{"compound": "Ge2C3", "space_group": "C2/m", "method": "HSE", "mean distance from Ge to its 2 nearest neighbours [Å]": 1.960}